{"formula": "ordered In2.5Ga0.5Te4", "sg": "I-4", "case": "at 1.5 gigapascals", "xc": "LDA", "near-Fermi-level density of states (DOS, window half-width ≈ 0.4 eV) [states/eV per atom]": 0.280}